{"formula": "BaAuAl2Ge", "sg": "I4mm", "case": "neutral Al-on-Au antisite defect, 25 atoms/cell", "xc": "HSE06", "density of states within about 0.4 eV of the Fermi level [states/eV per atom]": 0.250}
{"formula": "ordered Hf0.5Ti1.5Mn", "sg": "P4/mmm", "xc": "PET-OMat-S (machine-learned potential)", "formation energy [eV per atom]": -0.16}
{"formula": "chalcopyrite cadmium silicon arsenide", "case": "Se-for-Cd substitution, sublattice concentration 1/10", "xc": "MACE-MPA-0 (machine-learned potential)", "substitution energy [eV]": 1.49}
{"formula": "La2Cd2PSbO2", "sg": "P4mm", "case": "Sn-for-Sb substitution, sublattice concentration 1/4", "xc": "r²SCAN", "calculated gap between filled and empty levels [eV]": 0.000}
{"formula": "ZrVSb", "sg": "I4/mmm", "case": "(100) surface, 8.0 Å film", "xc": "PBEsol", "surface energy [J/m²]": 1.71}
{"formula": "SrRuCuO5", "sg": "C2/c", "case": "neutral Cu vacancy, supercell size: 32 atoms, reference: pure elements", "xc": "r²SCAN", "formation energy [eV]": 2.25}
{"formula": "Hf4C2SbAs", "sg": "P-6m2", "case": "Zr-for-Hf substitution (site 1 of 2), sublattice concentration 1/16", "xc": "BEEF-vdW", "density of states within about 0.4 eV of the Fermi level [states/eV per atom]": 0.432}
{"formula": "K4MgCdSn2", "sg": "P-6m2", "case": "Rb-for-K substitution (next to 4 K, 3 Mg and 4 Sn), sublattice concentration 1/16", "xc": "MS1", "calculated gap between filled and empty levels [eV]": 0.000}
{"formula": "La3RhC4", "sg": "P-1", "xc": "PBEsol", "density of states within about 0.4 eV of the Fermi level [states/eV per atom]": 0.340}
{"formula": "HfTi2SiO8", "sg": "Imm2", "case": "neutral Ti vacancy (site 2 of 2), 48 atoms/cell", "xc": "r2SCAN+D3(BJ)", "net spin moment of the cell [μB]": 4}
{"formula": "Ba5Ag", "sg": "P4/mmm", "case": "(110)-oriented surface, 8.8-Å-thick slab", "xc": "r²SCAN", "work function [eV]": 2.29}
{"formula": "L12 VIr3", "xc": "HSE06", "density of states within about 0.2 eV of the Fermi level [states/eV per atom]": 0.324, "mean Fermi velocity [10⁵ m/s]": 6.983}
{"formula": "TiPt4Se5Te5", "sg": "P3m1", "xc": "r²SCAN", "density of states within about 0.4 eV of the Fermi level [states/eV per atom]": 0.372, "spin polarisation near the Fermi level [%]": 10.94, "largest spin moment on one atom [μB]": 0.178}
{"formula": "TiAl7", "sg": "P2/m", "case": "neutral N interstitial, 32 atoms/cell", "xc": "v2-sregTM", "density of states within about 0.4 eV of the Fermi level [states/eV per atom]": 0.475}
{"formula": "Cd3Zn2S2Te3", "sg": "Cm", "case": "neutral S-on-Te antisite defect (next to 4 Cd), supercell size: 30 atoms, reference: pure elements", "xc": "PBEsol", "formation energy [eV]": -0.73}
{"formula": "HfPt5Al", "sg": "P4/mmm", "case": "neutral Hf-on-Al antisite defect, 28 atoms/cell", "xc": "r2SCAN+SOC", "density of states within about 0.4 eV of the Fermi level [states/eV per atom]": 0.293}